1. monoclinic Pd₄Pt₃Ag (C2/m): DFT (r2SCAN) palladium 4d occupation number per atom 9.3, mean energy of the filled palladium 4d states measured from the Fermi level -2.62 eV, platinum 5d occupation number per atom 9.0, mean energy of the filled platinum 5d states measured from the Fermi level -2.97 eV, silver 4d occupation number per atom 9.8, mean energy of the filled silver 4d states measured from the Fermi level -4.34 eV
2. tetragonal La₃Sc (I4/mmm): DFT (r2SCAN) lanthanum 5d occupation number per atom 2.5, mean energy of the filled lanthanum 5d states measured from the Fermi level -0.89 eV, lanthanum 4f occupation number per atom 0.1, mean energy of the filled lanthanum 4f states measured from the Fermi level -0.51 eV, scandium 3d occupation number per atom 1.5, mean energy of the filled scandium 3d states measured from the Fermi level -0.68 eV